GaN, magnesium–calcium complex (Mg_Ga–Ca_Ga), charge 0, spin 1, about C1 symmetry, nucleus: Ca with 4 N at 2.19 to 2.27 Å, part of the defect, 2.23 Å from the atom with the most spin
functional: PBEsol on HSE06 geometries
eQV_zz/h for ⁴³Ca: -1.94 MHz
site spin magnetisation (Voronoi-cell integration): 0.064 electrons

monoclinic Ga2O3, calcium at the gallium position (Ca_Ga), charge 0, spin 1/2, on the Ga site with 6 O at a mean 2.00 Å, about C1 symmetry, nucleus: Ca with 6 O at 2.14 to 2.32 Å, part of the defect, 2.32 Å from the atom with the most spin
functional: r²SCAN on HSE06 geometries
eQV_zz/h for ⁴³Ca: -3.71 MHz
site spin magnetisation (Voronoi-cell integration): -0.003 electrons